Calculated properties

[DFT-PBEsol] As3O14PSi2 (#1), +1% biaxial strain in the (001) plane: longest Si–neighbour distance in the first coordination sphere = 1.827 Å, lattice strain perpendicular to the (001) planes = -0.662 %
[PET-MAD-S 1.6 (machine-learned potential)] Nb5MoC3B3 (P3m1): lowest q = 0 optical phonon frequency ν_opt (minus sign if imaginary) = 83.57 cm-1